{"compound": "N-modified Cu(111) (13.7 N nm⁻² added to the bare surface)", "system": "recoil ejection of N from the surface, single trajectory, topmost N bonded to 4 Cu atoms of the slab and given 6.271 eV of kinetic energy along the outward normal, 0.66 nm² supercell, T = 0 K", "method": "r²SCAN molecular dynamics", "remark": "may be off, as the trajectory didn't conserve energy well", "kinetic energy of the nitrogen atom's motion normal to the surface at 5.93 fs into the trajectory [eV]": 5.36, "kinetic energy of the nitrogen atom's motion normal to the surface at 12.76 fs into the trajectory [eV]": 3.43, "kinetic energy of the nitrogen atom's motion normal to the surface at 20.07 fs into the trajectory [eV]": 1.86, "kinetic energy of the nitrogen atom's motion normal to the surface at 32.52 fs into the trajectory [eV]": 0.87, "kinetic energy of the nitrogen atom's motion normal to the surface at 48.82 fs into the trajectory [eV]": 0.51, "kinetic energy of the nitrogen atom's motion normal to the surface at 71.28 fs into the trajectory [eV]": 0.36}